DFT results

When the etch step SOCl2(g) → Cl (on 2 La) + SOCl (on 1 La and 1 O), with the surface's La-O formed (SOCl2 breaking its S-Cl bond) on clean La2O3(0001) (hexagonal polymorph) (simulation cell of 1.20 nm²) is calculated with r2SCAN+rVV10 (remark: the saddle covers only a later part of the step; charges from the smooth valence density), the net Bader charge on the La atom involved in the reaction at the transition state is 2.09 e, the net Bader charge on the O atom involved in the reaction at the transition state is -1.25 e, the net Bader charge on the S atom involved in the reaction at the transition state is 1.88 e and the net Bader charge on the Cl atom involved in the reaction at the transition state is -0.55 e.